Formula  System  Functional  Remark  Average distance between the defect Si and its 2 neighbouring P atoms in a supercell of 64 lattice sites sampled at a single k-point [angstrom]  Average P–P bond length over 3 bonds to the defect P in a 64-site supercell with one k-point [angstrom]
InP  Si<sub>In</sub>-P<sub>In</sub> complex, defect charge +1, Cs point symmetry  PBEsol at r²SCAN's lattice  the defect has a further local mode, which wasn't calculated; further local modes may be missing  2.272  2.308